Computed values

| Crystal | Symmetry | System | Functional | Remark | Result |
|---|---|---|---|---|---|
| GaEu3O6 | #36 | neutral xenon at an interstitial site, 40-atom host supercell | PBEsol | - | largest shift of a host atom 1.684 Å |
| AlIn2 (001) surface | #15 | 8.9 Å thick film | r2SCAN | - | mean distance to the nearest neighbour 2.877 Å; distance between the film's outermost nuclei 7.286 Å; shortest distance between two atoms 2.714 Å |
| SrZnCdGa2 | C2 | - | PET-MAD-S 1.6 (machine-learned potential) | - | volume 21.6 Å³ per atom |
| GaAuBrI3 | #1 | - | PET-OMat-S+D3(BJ) (machine-learned potential) | without LO-TO splitting | highest zone-center phonon 256 cm⁻¹ |
| Hf3TiC2S2 | P3m1 | - | r2SCAN | - | lattice constant a 3.344 Å; lattice constant c 11.81 Å |
| NiLa2N2 | #139 | neutral nitrogen vacancy, 25-atom host supercell | HSE06 | - | density of states within about 0.4 eV of the Fermi level 0.169 states/eV per atom |
| AgTa8 | #139 | lithium-for-silver substitution, 1 in every 5 substituted | PBEsol | - | substitution energy 0.76 eV |
| c-BP | - | cadmium-for-boron substitution, 1 in every 27 substituted | LDA | doubtful | net spin moment of the cell 0.003 μB; largest spin moment on one atom 0.000 μB |
| Mo2Zn3O9 | #11 | tungsten-for-zinc substitution (site 2 of 3), 1 in every 6 substituted | optPBE-vdW | - | net spin moment of the cell 1.998 μB; largest spin moment on one atom 1.359 μB |
| Al8Zr3Y | #156 | - | r²SCAN+SOC | - | density of states within about 0.4 eV of the Fermi level 0.385 states/eV per atom |
| Au2K3CsSb2 | #6 | - | B1WC | - | calculated widest gap near the Fermi level 1.583 eV; calculated gap between filled and empty levels 1.583 eV |
| InSb-IV | #63 | ruthenium-for-indium substitution (site 1 of 2), 1 in every 12 substituted | WC | doubtful: it includes the strain energy of another functional's geometry | substitution energy 1.52 eV |
| TiBr2I | #40 | - | rVV10 | - | formation energy -1.40 eV per atom |
| CrVP2O8F2 | P-1 | neutral O vacancy (site 1 of 4), 28-atom cell | PBEsol | - | net spin moment of the cell 8 μB; largest spin moment on one atom 2.398 μB |
| hexagonal MgB2 (10-11) surface | - | 12.7 Å thick film | HSE06 | - | work function 3.42 eV |
| GaCu2Y2 | #71 | - | r2SCAN | - | lattice constant a 4.183 Å; lattice constant b 5.452 Å; lattice constant c 8.574 Å; density 6.362 g/cm³; mean distance to the nearest neighbour 2.706 Å; shortest distance between two atoms 2.526 Å |
| Mo4WNb (010) surface | #35 | 8.9 Å thick film | PBEsol | - | surface energy 3.09 J/m² |
| Cr2GaC MAX phase | P63/mmc | Hg substituting for Ga, 1 in 8 | r²SCAN+rVV10 | - | density of states within about 0.4 eV of the Fermi level 0.677 states/eV per atom; spin polarisation near the Fermi level 47.05 %; net spin moment of the cell 28.44 μB; largest spin moment on one atom 2.103 μB |
| Al2Au3NiZr2 | #156 | - | MACE-MPA-0 (machine-learned potential) | - | shear modulus (Hill average) 58.57 GPa; Young's modulus (Hill average) 154.1 GPa; elastic constant C11 212.6 GPa; elastic constant C12 117.8 GPa; elastic constant C13 85.70 GPa; elastic constant C33 252.8 GPa |
| AlGa3N2P2 (11-20) surface | #160 | 5.3 Å thick film | r2SCAN | - | ionization energy 5.40 eV |
| Ba5SeS3Te | #8 | - | r2SCAN | doubtful | electron effective mass 0.43 electron masses |
| K2Sc2Bi2Se | I4/mmm | Sb substituting for Se, 1 in 5 | TM | doubtful: it includes the strain energy of another functional's geometry | substitution energy 2.79 eV |
| KSO4 | P-1 | neutral K vacancy, 24-atom cell, from the pure elements | PBEsol | - | formation energy 5.49 eV |
| Ga2CoMg (010) surface | #14 | 10.7 Å thick film | TM | - | work function 4.53 eV |
| Sc8C3O | #166 | titanium-for-scandium substitution (next to 3 C), 1 in every 16 substituted | r2SCAN | - | lattice constant a 6.547 Å; lattice constant c 16.15 Å; mean distance from the doped site to its 3 nearest neighbours 2.113 Å; change in volume per atom -1.891 % |
| GdNbO4 | I41/a | (101) surface, 9.4 Å film | HISS | - | largest spin moment on one atom 6.940 μB |
| Ir4LaSrGe4 | #123 | neutral germanium vacancy (site 1 of 2), 30-atom host supercell | PBEsol | - | density of states within about 0.4 eV of the Fermi level 0.415 states/eV per atom |
| Zn6Hg2S6TeSe | #6 | - | PBEsol | - | mean distance from Te to its 4 nearest neighbours 2.694 Å; mean distance from Se to its 4 nearest neighbours 2.583 Å |
| Zr4Sb2AsP | #164 | neutral zirconium vacancy (3-fold site), 32-atom host supercell | r²SCAN+SOC | - | density of states within about 0.4 eV of the Fermi level 0.429 states/eV per atom |
| NiAs-type ScTe | P63/mmc | B substituting for Te, 25% B | PBEsol | - | density of states within about 0.4 eV of the Fermi level 0.771 states/eV per atom |
| Pd4ZrCa3 (110) surface | #123 | 7.2 Å thick film | HSE06 | doubtful | density of states within about 0.2 eV of the Fermi level 0.413 states/eV per atom |
| Al5Pt4Rh | #83 | neutral aluminum vacancy (8-fold site), 30-atom host supercell | PBEsol | - | density of states within about 0.4 eV of the Fermi level 0.428 states/eV per atom |